First-principles data

With HSE06 hybrid DFT, we obtain for the point defect Tl(Zr) in Zr₀.₃₃₃₃O₀.₆₆₆₇ glass (site average) (remark: this method failed its lab check; a learned potential made the glass) a transition level above valence band (-1/-3) of 3.25 eV and a transition level below conduction band (-1/-3) of 1.96 eV.